First-principles data

With r2SCAN, we obtain for LaMoN3 (C2/c, No. 15) a magnetic moment of 0.00 μ_B/atom.
Calculations on Ra3FeO5 (Ibam, No. 72) with r2SCAN yield a magnetic moment of 0.00 μ_B/atom.
With r2SCAN+rVV10, we obtain for Rb2Pb2O3 (P4_2/nnm, No. 134) a magnetic moment of 0.00 μ_B/atom.
Calculations on scheelite-type AgTcO4 (I41/a) with r2SCAN+rVV10 yield a magnetic moment of 0.00 μ_B/atom.
With r2SCAN, we obtain for La2Fe5Ni12 (R-3m, No. 166) a magnetic moment of 1.06 μ_B/atom.
Calculations on KZnMnF6 (Fddd) with r2SCAN yield a magnetic moment of 0.44 μ_B/atom.
Calculations on BaGeOS2 (P2_12_12_1, No. 19) with PBE yield a magnetic moment of 0.00 μ_B/atom.
With PBEsol, we obtain for U3TiSb5 (P63/mcm) a magnetic moment of 0.86 μ_B/atom.
Calculations on LaMnFeGe2 (Cmme) with r2SCAN yield a magnetic moment of 0.00 μ_B/atom.
Calculations on Pb2TeBr2 (R-3m) with vdW-DF-cx yield a magnetic moment of 0.00 μ_B/atom.
With r2SCAN, we obtain for Cs2TlPI6 (Fm-3m, No. 225) a magnetic moment of 0.00 μ_B/atom.
Calculations on RbBiCo2O6 (C2/m, No. 12) with r2SCAN+rVV10 yield a magnetic moment of 0.00 μ_B/atom.